HSE06 hybrid DFT predicts that Cu2GaBSe4 (I-4) has a calculated band gap of 2.17 eV.

r2SCAN+rVV10 predicts that the (010) face of triclinic Rb$_{2}$USi$_{4}$O$_{12}$ (P$\bar{1}$, No. 2) has a semilocal electron affinity of 3.53 eV and a semilocal ionisation energy of 6.39 eV.